Simulation summary

Task: estimate the HSE06 result for a Ti–H defect pair (Ti_Hf–H_i) in monoclinic HfO2 [P21/c, no. 14] (charge 0, spin 1/2, about C1 symmetry, nucleus: Hf with 7 O at 2.05 to 2.25 Å, 3.4 Å from the atom with the most spin) (remark: hardly checked against measurements for such a metal; the isotropic part lacks core polarization).
Answer: isotropic ¹⁷⁷Hf hyperfine coupling a 4.39 MHz and axial ¹⁷⁷Hf hyperfine coupling b (A∥ = a + 2b) 0.17 MHz